Formula, Space group, Case, Functional, Remark, Result
5L WS2 (AbA/BaB/AbA/BaB/AbA stacking), -, "registry given bottom first, anions in caps", rev-vdW-DF2 with spin-orbit coupling, not checked against measurements, atom-averaged electrostatic potential of layer 2 minus that of layer 1 (counting from the bottom) 8.1 mV; atom-averaged electrostatic potential of layer 3 minus that of layer 2 (counting from the bottom) 0.1 mV; atom-averaged electrostatic potential of layer 4 minus that of layer 3 (counting from the bottom) -0.1 mV; atom-averaged electrostatic potential of layer 5 minus that of layer 4 (counting from the bottom) -8.1 mV
N2H4* decomposition to 2 NH2* on the (0001) surface of ruthenium already carrying 1.9 cyclopentadienyl (Cp) groups per square nanometer, -, supercell area of 1.59 nm², optB88-vdW//rev-vdW-DF2, the same calculation in rev-vdW-DF2 missed its lab check on clean surfaces' barriers; any barrier to entering the layer is left out, apparent activation energy relative to the gas-phase reactant -0.96 eV
"aqueous conversion of [Cd(H2PO4)(H2O)5]⁺ (octahedral, singlet, ligand bound by 1 phosphoryl O, protonated at phosphoryl O ×2) to [Cd(H2PO4)(H2O)4]⁺ (octahedral, singlet, ligand bound by 2 phosphoryl O, protonated at phosphoryl O ×2)", -, "balanced by liquid water; ligand, in any protonation state: phosphate", ωB97M-V/SMD//B3LYP-D4 with no outer waters, not checked against measurements, standard-state Gibbs free energy change (25 °C) 7.0 kJ mol⁻¹
W self-diffusion in bulk bcc W, -, -, RPBE, the same calculation in r2SCAN missed its lab check, vacancy formation energy of W 3.18 eV; self-interstitial formation energy E_f^SIA of W 10.24 eV
an isolated pair of neutral He and Ge atoms, -, "lowest electronic state found, relative to the separate atoms", scalar-relativistic MP2, not checked against measurements, interatomic potential energy U(r) at r = 0.07 Å 7812.1 eV; interatomic potential energy U(r) at r = 0.1 Å 4582.7 eV; interatomic potential energy U(r) at r = 0.125 Å 3201.6 eV; interatomic potential energy U(r) at r = 0.15 Å 2336.3 eV; interatomic potential energy U(r) at r = 0.2 Å 1340.2 eV; interatomic potential energy U(r) at r = 0.25 Å 823.8 eV
"alpha-cristobalite SiO2 (101) surface, single silanol coverage 4.9 /nm²", -, "reaction O-H* + InMe3 → O-InMe2* + CH4 (first ligand exchange), 1.63 nm² supercell", ωB97M-V//r2SCAN+rVV10 with a CCSD(T) cluster correction, r2SCAN+rVV10 missed its lab check on barriers, "energy barrier measured from the adsorbed state 0.75 eV; transition-state energy relative to the separated reactants -0.10 eV; E_b,rev referenced to the adsorbed products 1.95 eV; overall energy barrier including desorption (largest rise from any state to a later one) 0.75 eV"
clean TiN(100) slab, -, "etch step *Ti + *NH2 + HF(g) → *Ti-F + NH3(g) (HF turning NH2 into NH3; once the site has reacted with 2 HF), 1.16 nm² supercell", r2SCAN+rVV10, not checked against measurements, "initial-state adsorption energy E_ads (negative values indicate binding) -0.72 eV; reaction energy from the separated reactants to the separated products -0.64 eV; ΔE_rxn (separated reactants → separated products, most favourable site found) -0.75 eV"
the aqueous equilibrium [MoOF(OH)2(H2O)2] + HF ⇌ [MoOF2(OH)(H2O)2] + H2O, -, -, LC-ωPBE-D3(BJ)/SMD//B3LYP-D4 with no outer waters, "not checked against measurements, and ωB97M-V/SMD's mean absolute error on binding constants is 8.1 log units; a structure keeps a stray imaginary mode", decadic logarithm of K_eq at 25 °C 6.1
"bare Si(100), with buckled dimers (p(2×2))", -, "B atom (bonded to 3 Cl, and to Si of the surface) of intact adsorbed BCl3, coverage 0.85 per nm²", r2SCAN ΔSCF on r2SCAN+rVV10 geometries, "not checked against measurements; at best metastable, as a reacted form is lower", B 1s chemical shift referenced to the boron atom bonded to 3 Cl in the free BCl3 molecule -4.45 eV; ΔBE_initial(B 1s) vs. B bonded to 3 Cl in BCl3(g) -1.89 eV; final-state contribution to the B 1s core-level shift relative to B bonded to 3 Cl in gas-phase BCl3 -2.56 eV
a-Si3N4 surface bearing 4.3 NH2 groups and 4.3 NH groups per nm², -, "tricarbonyl(trimethylenemethane)ruthenium adsorbed on a full inhibitor layer of trichloro(propyl)silane (bound by Si(nPr)Cl3 + H* → SiC3H7Cl2* + HCl; 2.6 per nm²), less one molecule per cell,, surface cell area 1.16 nm²", transition-state theory on optB88-vdW//r2SCAN+rVV10, not checked against measurements; one patch of a glass that a learned potential made; the slab has a lower form; with estimated vibrations, common logarithm of k_des in s⁻¹ for the molecularly adsorbed species leaving intact at 150 °C 11.0; common logarithm of k_des in s⁻¹ for the molecularly adsorbed species leaving intact at 250 °C 12.3; common logarithm of k_des in s⁻¹ for the molecularly adsorbed species leaving intact at 350 °C 13.1
La2Zn5Sn, "Cmcm, No. 63", "structure optimized with r2SCAN, axes chosen so that b > c > a", HSE06, -, "ρλ along the a axis at constant λ 18.9 ×10⁻¹⁶ Ω m²; ρλ along the b axis at constant λ 51.0 ×10⁻¹⁶ Ω m²; ρ₀λ product along c (constant mean free path approximation) 27.6 ×10⁻¹⁶ Ω m²; resistivity scaling figure of merit ρλ (constant-λ approximation, from orientation-averaged σ) 27.6 ×10⁻¹⁶ Ω m²"
pristine NiAl (110) facet, -, "surface Al atom (bonded to 6 Ni and 4 Al, and to F of the adsorbate; 0.1 Å above the adsorbate-free surface's top heavy atom) beside intact adsorbed SiMe3F, adsorbate coverage of 1.08 per nm²", RPBE ΔSCF on r2SCAN+rVV10 geometries, "its lab check passed, but had no case like this", aluminum 2p3/2 core-electron binding energy shift (ΔCEBE) from the same level in the substrate 0.42 eV
charge-compensated Al/Ti co-doped polar orthorhombic HfO2 (Pca2_1) with Al on 12.5% and Ti on 6.25% of cation sites and vacancies on 3.12% of O sites, -, "fully relaxed Hf26Al4Ti2O62 supercell, one special quasi-random structure", PBEsol, not checked against measurements; the polar phase is strongly distorted, mean optical dielectric constant 5.02
wurtzite AlN with 4.17% B on the cation sublattice, -, "zero stress, one Al46B2N48 special quasirandom structure (SQS), single-domain", r2SCAN+rVV10, not checked against measurements, "33 component of the piezoelectric stress tensor e 1.47 C/m2; 31 component of the piezoelectric stress tensor e -0.57 C/m2; 15 component of the piezoelectric stress tensor e -0.27 C/m2; thin-film piezoelectric stress constant e31,f (clamped) -0.98 C/m2"
melt-quenched amorphous InGaZnO4 (quench rate 3 K/ps), -, "In atom (bonded to 5 O at 2.07 to 2.35 Å), pristine structure from quench run 5", r2SCAN with semicore states, "such values missed their lab check, which had only other elements; a learned potential made the glass", ¹¹⁵In C_Q 205 MHz
"hydroxylated monoclinic HfO2(001), with 7.6 bridging OH per nm², after replacing 7.6 OH per nm² by Cl", -, "reaction OH(surface) + 1/2 Cl2(g) → Cl(surface) + 1/2 O2(g) + 1/2 H2(g), 1.05 nm² cell", r2SCAN+rVV10, not checked against measurements, mean reaction energy between zero coverage and this coverage 1.66 eV
polar orthorhombic (Pca21) HfO2 with Ca on 3.12% of the cation sites and compensating vacancies on 1.56% of the O sites, -, "(111) film at -2% biaxial strain, one quasi-random Hf31CaO63 cell, uniform polarization reversal with the polar and spacer layers swapping roles", PBEsol, the same calculation in r2SCAN+rVV10 missed its lab check; real films switch at far lower fields, "intrinsic coercive field from max. dE/dP along the path, forward switching 12.2 MV/cm; homogeneous-switching coercive field from the path's steepest slope, backward 8.9 MV/cm"
non-polar orthorhombic (Pbcn) HfO2 with Sc on 6.25% of the cation sites and Ta on 6.25% of the cation sites, -, "stress-free, one quasi-random Hf28Sc2Ta2O64 cell", HSE06 on r2SCAN+rVV10 geometries, not checked against measurements, "shift of the highest occupied level from its position in the polar Pca2_1 phase, using anion alignment -0.37 eV; conduction-band-minimum shift from the polar Pca21 phase's value, anion-aligned 0.14 eV"
gas-phase dissociative ionization e⁻ + Mo(NtBu)F2 → MoF2 + NtBu⁺ (rearranged) + 2 e⁻, -, -, r2SCAN-D4//ωB97X-D3(BJ), not checked against measurements, thermochemical reaction threshold ΔE(0 K) 10.75 eV
Si-N bond breaking in silicon oxynitride (modeled by the cluster Si(OSiH3)2(OH)-NHSiH3) by H2O with assistance from H3PO4 in aqueous solution, -, "3 extra explicit H2O, [etchant] = 1 M, associative pathway", LC-ωPBE-D3(BJ)/SMD//B3LYP-D4, this method missed its lab check, "G(reactant complex) − G(separated reactants) at 25 °C 35.7 kJ mol⁻¹; G_rel of the 1st TS (forming Si–O bond, 25 °C, zero at separated reactants) 56.4 kJ mol⁻¹; ΔG of the first intermediate (adduct) vs. separated reactants at 25 °C 32.9 kJ mol⁻¹; relative Gibbs energy of the adduct INT2 (25 °C, separated reactants as zero) 31.6 kJ mol⁻¹; ΔG_PC relative to isolated reactants (T = 25 °C) -29.0 kJ mol⁻¹"
the gas-phase dissociation NbF5(PH3) → NbF4(PH3) + F, -, -, PBE0-D3(BJ)//ωB97X-D3(BJ), not checked against measurements, bond dissociation energy (BDE) at 0 K 5.17 eV
"gallium zinc oxide (amorphous, 5 Ga per 1 Zn)", -, "O atom (bonded to 3 Ga; 3.10 Å from the defect) at an O vacancy holding two H (charge 0; as two H on metals; the missing O was bonded to 3 Ga; nearest metals Ga at 1.6 Å, Ga at 2.0 Å, Ga at 2.1 Å, Ga at 3.5 Å and Ga at 3.5 Å)", HSE06 on r2SCAN geometries, such values missed their lab check; a learned potential made the glass, ¹⁷O quadrupole coupling constant (C_Q) 4.34 MHz
KCu4Se3, "P4/mmm, No. 123", crystal structure from r2SCAN, HSE06, -, Sharvin conductance per unit area through the (001) plane 0.0969 ×10¹⁵ S/m²; Sharvin conductance per unit area through the (100) plane 0.280 ×10¹⁵ S/m²; Sharvin conductance per unit area through the (110) plane 0.266 ×10¹⁵ S/m²; Sharvin conductance per unit area through the (101) plane 0.267 ×10¹⁵ S/m²; Sharvin conductance per unit area through the (111) plane 0.260 ×10¹⁵ S/m²
"NH2⁻ formation from gaseous La(NH2)2 by electron-induced ion-pair dissociation, leaving La(NH2)⁺", -, -, PBE0-D3(BJ)//ωB97X-D3(BJ), not checked against measurements, thermochemical reaction threshold ΔE(0 K) 8.50 eV
one Mg atom on free-standing pristine monolayer 1H-WSe2, -, at the transition state for passing through, r2SCAN+rVV10, -, E_def(sheet) 6.07 eV
amorphous In-Ga-Zn-O (In:Ga:Zn = 4:2:3), -, "O atom (bonded to 1 In, 1 Ga and 1 Zn; 1.50 Å from the defect) at an O vacancy holding two H (charge +2; as one H on metal and a hydroxyl; the missing O was bonded to 2 In and 2 Ga; nearest metals Ga at 1.8 Å, Ga at 2.2 Å, In at 2.4 Å, In at 2.5 Å and Zn at 3.5 Å)", r2SCAN, "not checked against measurements; a learned potential made the glass; without the cell's charged background, about 0.2 eV higher per unit of positive charge; with the core hole its sign may differ", "initial-state chemical shift of the O 1s binding energy from its mean in the defect-free film 0.53 eV; initial-state contribution to the O 1s binding energy shift, referenced to the same atom with no defect present 0.76 eV"
freestanding (001)-oriented nonpolar Pbcn ZrO2 thin film with a thickness of 6 cation layers, -, "indexing cell 5.0 Å × 5.6 Å × 5.2 Å, H2O uptake of 2 per 28 Å² per side", r2SCAN+rVV10, not checked against measurements; the Pbcn crystal isn't quite a minimum; it may have no barrier to the lower form; only metastable, "mean interplanar spacing of cation planes 1 and 2 over both film surfaces, indexed from each surface inwards 2.580 angstrom; mean interplanar spacing of cation planes 2 and 3 over both film surfaces, indexed from each surface inwards 2.605 angstrom; mean interplanar spacing of cation planes 3 and 4 over both film surfaces, indexed from each surface inwards 2.583 angstrom"
"hydroxylated α-Al2O3(0001), with 15.3 bridging OH per nm²", -, "C atom (in a molecule with no bond to the surface; bonded to H and 2 C) of intact adsorbed acetylacetone (enol), coverage 0.73 per nm²", r2SCAN+rVV10, -, d_C-H 1.08 angstrom; minimum C–C bond length 1.37 angstrom; longest C–C bond length 1.43 angstrom; vertical position with respect to the top non-H surface atom prior to adsorption 3.1 angstrom
the gas-phase reaction SiCl3OC(CH3)(CHC(CH3)(O)) → CH3C(O)CHCCH2 + SiCl3OH, -, -, CCSD(T)//PBE0-D3(BJ), not checked against measurements, Δ_rH(298 K) 115.8 kJ mol⁻¹
the gas-phase dissociative electron attachment e⁻ + RuHF3 → RuF3 + H⁻, -, -, ωB97M-V//ωB97X-D3(BJ), not checked against measurements; a ground state's spin is unsure, thermochemical reaction threshold ΔE(0 K) 1.55 eV
hydrolytic Si–N scission by liquid H2O in a Si(NHSiH3)F2-NHSiH3 cluster representing silicon nitride, -, "3 additional explicit water molecules, pure water, associative mechanism", PBE0-D3(BJ)/SMD//B3LYP-D4, "this method missed its lab check; in ωB97M-V/SMD it lies below a neighboring minimum, so is no barrier from that side", "relative free energy of the second transition structure (H transfer) at 25 °C, with the sum of the isolated reactants set to zero 29.3 kJ mol⁻¹; G_rel of the 3rd TS (H transfer, T = 25 °C, zero at separated reactants) 26.7 kJ mol⁻¹"
β-ZrF4 (-111) surface, -, "reaction Zr* + F* + SiI4(g) → ZrI* + SiFI3(g) at a top Zr atom (originally bonded to 6 F), 1.80 nm² supercell", ωB97M-V//r2SCAN+rVV10, not checked against measurements, ligand uptake energy (negative = exothermic) -0.11 eV